DFT results

- Ca4Nb2S9 in P63/m: LDA (remark: doubtful: it includes the strain energy of another functional's geometry) formation enthalpy -1.60 eV/atom
- BaCa2O3 in No. 71: AM05 formation enthalpy -2.85 eV/atom
- RbKAgP in No. 11: PET-MAD-S 1.6 (machine-learned potential) formation enthalpy -0.43 eV/atom
- In2GaAlTe4 in C2: r²SCAN formation enthalpy -0.35 eV/atom